Calculated properties

At the r²SCAN+rVV10 level, Tl2Np2TiSe6 (C2/m) shows a nearest neighbours (Ti–Se) of 2.62 Å, a nearest neighbours (Np–Se) of 2.89 Å and a nearest neighbours (Tl–Se) of 3.21 Å. According to r2SCAN, NiIrGe2 (P21/m, No. 11) has an absorption of a small sphere in water (400 to 700 nm) of 12 μm²/μm³ and an absorption of a small sphere in water (700 to 1350 nm) of 4.9 μm²/μm³.